DFT results

With r²SCAN+rVV10, we obtain for Bi incorporated on the S sublattice (Bi_{S}) in ordered AlTe0.25Se0.5S0.25 (space group No. 156) (1 in 4) a cell spin magnetic moment of 0.936 μ_B and a highest spin moment of any atom of 0.288 μ_B.
With r2SCAN, we obtain for a (0001) slab of Rh3Al4 (space group No. 166) (6.7 Å film) an electron work function of 4.36 eV.
With r2SCAN, we obtain for the (11-20) surface of YTlSSe (space group P63mc) (6.0 Å film) a surface energy of 0.68 J/m².
With HSE06+D3(BJ), we obtain for Sb3AsS6 (space group Pmc21) a theoretical minimum vertical band gap of 1.511 eV.